Simulation summary

Compound; Method; Calculated band gap [eV]
antifluorite Be2Si; HSEsol; 0.0